Simulation summary

- gas-phase reaction CH3CH2SH + Si(CH3)(OSiH3)3 → CH4 + Si(OSiH3)3(SCH2CH3), second reactant: a molecular model of a methyl; surface modeled: a low-k organosilicate: ωB97X-D3(BJ) H-S distance (reacting bond in the first reactant) 1.34 Å, H-S Mayer bond order (reacting bond in the first reactant) 0.97, Si-C distance (reacting bond in the second reactant) 1.84 Å, Si-C Mayer bond order (reacting bond in the second reactant) 1.22, Hirshfeld charge on the Si at the reaction site in the second reactant 0.57 e
- activated complex in the gas-phase reaction between CH₃CH₂SH and Si(CH₃)(OSiH₃)₃ yielding CH₄ and Si(OSiH₃)₃(SCH₂CH₃), singlet path; second reactant: a molecular model of a methyl; surface modeled: a low-k organosilicate: ωB97X-D3(BJ) H-S distance (breaking bond) 1.74 Å, H-S Mayer bond order (breaking bond) 0.38, Si-C distance (breaking bond) 2.11 Å, Si-C Mayer bond order (breaking bond) 0.65, H-C distance (forming bond) 1.32 Å, H-C Mayer bond order (forming bond) 0.41